At the HSE12s+SOC level, NbW2TiC4 in Cmm2 shows a calculated band gap of 0.00 eV.
At the PET-MAD-S 1.6+D3(BJ) (machine-learned potential) level, ScIn2AlN4 in R3m (+2% biaxial strain in the (0001) plane) shows a volume of 11.4 Å³/atom.
At the OFR2 level, Cs2CdH4 in I4/mmm, no. 139 shows a formation energy of -0.16 eV/atom.
According to r²SCAN, IrCo in Fddd, no. 70 has a density of states within about 0.4 eV of the Fermi level of 1.112 states/eV per atom, a spin polarisation near the Fermi level of -23.24 % and a largest spin moment on one atom of 1.825 μB.
At the PBEsol level, Ba2MgS3 in P-3m1, no. 164 shows a hole mass (harmonic mean over directions) of 0.499 m_e, a shear modulus (Hill average) of 22.52 GPa, a Young's modulus (Hill average) of 59.16 GPa, an elastic constant C11 of 72.28 GPa and an elastic constant C12 of 43.02 GPa.
According to rev-vdW-DF2, ZnGa2STe2Se in P1, no. 1 ((100) plane strained biaxially by +1.6%, remaining dimensions unchanged) has an energy relative to the unstrained cell of 3.700 meV/atom and a mean in-plane stress, positive in tension of 1.367 GPa.
According to PBEsol, Na2Li2SnO4 in C2/m, no. 12 (-1.5% uniaxial deformation along [100]) has a volume of 11.7 Å³/atom.
At the LDA level, Cd2B in P-3m1 shows a formation energy of 0.30 eV/atom.
According to PET-MAD-S 1.6 (machine-learned potential), Zr2InB2 in Cmmm, no. 65 (remark: doubtful: it relaxed to a cell whose proportions differ from the given one's by over 8%) has a volume of 15.6 Å³/atom.
According to r2SCAN+SOC, SrIn2P2 in P63/mmc has a calculated smallest direct gap of 0.736 eV.
At the GW (G₀W₀@r2SCAN) level, Cd2Pb3S3Se2 in Imm2 shows a calculated band gap of 1.49 eV.
According to MS1, NaRuF6 in R-3, no. 148 has a calculated band gap of 1.94 eV.
According to MGGAC, CsNa2CeCl6 in R3 has a largest spin moment on one atom of 1.043 μB.
According to BLYP, GaAlPN in Pmm2 has a density of states within about 0.2 eV of the Fermi level of 0.044 states/eV per atom.
At the HSE06 level, NiLi3 in P4/mmm, no. 123 (in the unit cell of NiAu3) shows a density of states within about 0.2 eV of the Fermi level of 0.343 states/eV per atom and a mean Fermi velocity of 7.500 10⁵ m/s.
According to HSE06+D3(BJ), bulk Janus 3R-MoSSe (at 4 GPa) has a volume of 16.7 Å³/atom.